Task: estimate the PBEsol+DMFT result for TiSnS₂Se₂ (space group Imm2, orthorhombic) (using the ZrSnS₂Se₂ cell parameters).
Answer: largest lasting moment of a d shell in the paramagnet 0.004 μB and largest instantaneous moment of a d shell 1.429 μB

Task: estimate the PBEsol+DMFT result for YRu₂GeSi (space group I4mm, tetragonal).
Answer: largest lasting moment of a d shell in the paramagnet 0.051 μB, largest instantaneous moment of a d shell 1.436 μB and mass enhancement of the quasiparticles 1.086

Q: What does PBEsol+DMFT give for MgPtPd2 (space group P4/mmm)?
A: The largest lasting moment of a d shell in the paramagnet is 0.043 μB, the largest instantaneous moment of a d shell is 0.614 μB and the mass enhancement of the quasiparticles is 1.035.

Q: What does PBEsol+DMFT give for LiMgRhH₆ (space group F4̄3m, cubic)?
A: The largest lasting moment of a d shell in the paramagnet is 0.023 μB and the largest instantaneous moment of a d shell is 1.051 μB.